DFT results

crystal	case	theory	ground-state partial charge on Mo from Bader analysis [e]	Bader charge on core-ionised Mo, counting the hole's positive charge [e]	initial-state ΔBE(Mo 3d5/2) range across like atoms (max − min) [eV]
Mo(110) (clean surface)	surface Mo atom (bonded to 10 Mo, and to O of the adsorbate; 0.1 Å above the adsorbate-free surface's top heavy atom; one of 2 alike) beside intact adsorbed butanal, coverage 0.89 × 10¹⁴ cm⁻²	r2SCAN on r2SCAN+rVV10 geometries	0.21	-0.21	0.07